Formula & Symmetry & System & Method & Distance between Ge and its 4 nearest Al neighbours [Å] & Radial force constant k_r between Ge and each of its 4 nearest Al neighbours [eV/Å²] \\
\hline
zinc-blende AlP & F-43m & Ge on P's site, charge -1 & PBEsol & 2.39 & 7.8 \\